Calculated properties

hexagonal YbRhSn (space group P-62m) / DFT (r2SCAN) / bulk modulus 102 GPa
tetragonal Sr2YPd4Sb3 (space group P-4m2) / DFT (r2SCAN) / volume 23.9 Å³ per atom
monoclinic Li6H5F (space group C2/m) / r²SCAN + SOC / valence spin splitting 0.00 meV / valence spin splitting coefficient α 0.00 eV Å / conduction spin splitting 0.00 meV / conduction spin splitting coefficient α 0.00 eV Å
ZnTiN2 (space group Pna21) / DFT (r2SCAN) / field gradient Vzz (Zn) -0.79 ×10²¹ V/m² / field gradient's asymmetry (Zn) 0.96 / quadrupole coupling size (Zn) 2.34 MHz / highest NQR line (Zn) 0.622 MHz / field gradient Vzz (Ti) 1.36 ×10²¹ V/m² / field gradient's asymmetry (Ti) 0.88
monoclinic Hg3UTe2Br6 (space group C2/m) / r²SCAN+U shifted to the HSE06 gap / refractive index at long wavelengths 2.29 / electronic permittivity 5.26 / refractive index at 589 nm 2.48 / birefringence at long wavelengths 0.410 / birefringence at 589 nm 0.535 / onset of direct absorption at 1 per μm 2.84 eV
Ni2MnCl6 (space group C2/m) / r²SCAN+U+rVV10 / energy above hull 9 meV/atom / density 3.39 g/cm³
monoclinic Th4GeAsSe2 (space group P2/m) / r²SCAN+rVV10 / electrons per atom (filled shells, Ge 4p) 2.9 / band centre from the Fermi level (filled shells, Ge 4p) -2.16 eV / electrons per atom (filled shells, As 4s) 1.4 / band centre from the Fermi level (filled shells, As 4s) -11.20 eV / electrons per atom (filled shells, As 4p) 3.6 / band centre from the Fermi level (filled shells, As 4p) -3.33 eV
orthorhombic KVO(SO4)2 (space group P2_12_12_1) / r²SCAN shifted to the HSE06 gap / refractive index at long wavelengths 1.79 / electronic permittivity 3.21 / refractive index at 589 nm 1.86 / birefringence at long wavelengths 0.080 / birefringence at 589 nm 0.139 / Abbe number 15